Simulation summary

At the DFT-HSE06 level, ordered Rb0.5K0.5MnCl3 (Cmmm, orthorhombic) (remark: doubtful: it includes the strain energy of another functional's geometry) shows an energy of mixing from KMnCl3 and RbMnCl3 in the P4/mbm structure of 1.788 meV/atom.